DFT (r2SCAN) gives Nb2Fe3Ir (No. 194) an electrons per atom (filled shells, Nb 4d) of 4.3, a band centre from the Fermi level (filled shells, Nb 4d) of -2.43 eV, an electrons per atom (filled shells, Fe 3d) of 6.7, a band centre from the Fermi level (filled shells, Fe 3d) of -2.98 eV, an electrons per atom (filled shells, Ir 5d) of 7.9 and a band centre from the Fermi level (filled shells, Ir 5d) of -3.93 eV.
DFT (r2SCAN) predicts that K2PbZr3O8 (R3m) has an electrons per atom (filled shells, K 3p) of 6.0, a band centre from the valence band top (filled shells, K 3p) of -11.92 eV, an electrons per atom (filled shells, Pb 6s) of 1.7, a band centre from the valence band top (filled shells, Pb 6s) of -5.56 eV, an electrons per atom (filled shells, Pb 6p) of 1.1 and a band centre from the valence band top (filled shells, Pb 6p) of -2.26 eV.
DFT (r2SCAN) predicts that Sr2BiAuO6 (No. 12) has an elastic constant (C11) of 133 GPa, an elastic constant (C12) of 57.9 GPa, an elastic constant (C13) of 54.6 GPa, an elastic constant (C22) of 182 GPa, an elastic constant (C23) of 116 GPa and an elastic constant (C33) of 232 GPa.
r2SCAN+U predicts that Li3NiFe3O8 (No. 166) has a magnetic moment of 0.00 μB per atom.
DFT (r2SCAN) predicts that Ni3Al2 (No. 194) has an electrons per atom (filled shells, Ni 3d) of 8.9, a band centre from the Fermi level (filled shells, Ni 3d) of -2.10 eV, an electrons per atom (filled shells, Al 3p) of 2.2 and a band centre from the Fermi level (filled shells, Al 3p) of -3.81 eV.
DFT (r2SCAN) predicts that SrPtSnGe2 (No. 107) has an elastic constant (C11) of 114 GPa, an elastic constant (C12) of 65.8 GPa, an elastic constant (C13) of 65.9 GPa, an elastic constant (C33) of 121 GPa, an elastic constant (C44) of 29.3 GPa and an elastic constant (C66) of 29.1 GPa.
DFT (r2SCAN) gives Ti2AgC (No. 166) a wavelength (dip in reflectance) of 430 nm and a reflectance (dip in reflectance) of 32 %.
r2SCAN+rVV10 predicts that Na2PbPuCl8 (No. 10) has an electron effective mass of 42.00 electron masses.
r2SCAN+rVV10 predicts that C18H14Cl2N2Pt (No. 15) has a quadrupole coupling size (Cl) of 41.1 MHz and a highest NQR line (Cl) of 20.6 MHz.
DFT (r2SCAN) predicts that EuPt4In (No. 216) has a colour CIELAB (L*) of 80, a colour CIELAB (a*) of 0.00, a colour CIELAB (b*) of -2 and a colour CIELAB (C*) of 2.
r2SCAN+U gives Ba4CaCu2V4F28 (C2) a field gradient Vzz (Ca) of 2.02 ×10²¹ V/m², a field gradient's asymmetry (Ca) of 0.60, a quadrupole coupling size (Ca) of 2.00 MHz, a highest NQR line (Ca) of 0.412 MHz, a field gradient Vzz (Cu) of -16.2 ×10²¹ V/m² and a field gradient's asymmetry (Cu) of 0.32.
r2SCAN+U+rVV10 predicts that FeAuI4 (No. 82) has an electrons per atom (filled shells, Fe 3d) of 6.1, a band centre from the valence band top (filled shells, Fe 3d) of -5.64 eV, an electrons per atom (filled shells, Au 5d) of 9.8, a band centre from the valence band top (filled shells, Au 5d) of -2.60 eV, an electrons per atom (filled shells, I 5p) of 5.3 and a band centre from the valence band top (filled shells, I 5p) of -2.15 eV.